Formula  Case  Method  Remark  Impurity segregation energy at the most favourable site with respect to a substitutional lattice site in bulk NiAl (negative = exothermic) [eV]
substitutional Cl on the Al site at the Σ3 (112)[1$\bar{1}$0] symmetric tilt grain boundary of CsCl-type NiAl  solute concentration at the boundary of 1 atom/0.80 nm²  RPBE  not checked against measurements  -0.65